First-principles data

α-quartz SiO2 (space group P3221), Hf on Si's site next to S on O's site / r2SCAN meta-GGA (remark: Hf_Si–S_O(+3) may not be converged; the host may rearrange around Hf_Si–S_O(+2)) / (3+/2+) level relative to the valence band maximum -0.12 eV